compound & space group & case & theory & remark & result \\
\hline
Ge3N4 & I-43d & Bi substituting for Ge, 1 in 12 & DFT (PBE) & - & substitution energy E$_{sub}$ 3.79 eV \\
TiAsCl & P3m1 & sheet, layer count 2 & rev-vdW-DF2 & doubtful & ionization energy 5.18 eV \\
Cr$_3$B$_4$(100) & Immm & film 4.3 angstroms in thickness & DFT (r2SCAN) & doubtful: it includes the strain energy of another functional's geometry & γ$_{surf}$ 3.87 J m⁻² \\
GaAl$_5$As$_6$ & P3m1 & substitutional Cd on the Ga site (CdGa), site fraction 1/4 & DFT (PBEsol) & - & unit cell dimension a 4.013 Å; c 19.89 Å; average distance from the impurity site to the 4 nearest atoms 2.578 Å; ΔV/V (per-atom volumes) 0.631 % \\